DFT results

Task: estimate the AM05 result for a neutral Al-on-As antisite (site 2 of 4) in Al7P3As4 (R3m) (supercell of 56 atoms) (remark: doubtful).
Answer: net spin moment of the cell 0.222 μB and largest spin moment on one atom 0.019 μB

Task: estimate the r²SCAN result for a (101) film of PdPt2Fe3 (t_film ≈ 10 Å, surface ∥ parent {301}_tet, Co replacing the outermost Pt).
Answer: magnetic moment 1.9 μB per atom

Task: estimate the HSE result for a (001)-oriented surface of Gd2SCl4 (C2/c) (10.3-Å-thick slab).
Answer: calculated band gap 4.4 eV

Task: estimate the PBEsol+DMFT result for a neutral O vacancy in NiScNO (Pmmm) (supercell of 32 atoms).
Answer: largest lasting moment of a d shell in the paramagnet 1.787 μB and largest instantaneous moment of a d shell 1.868 μB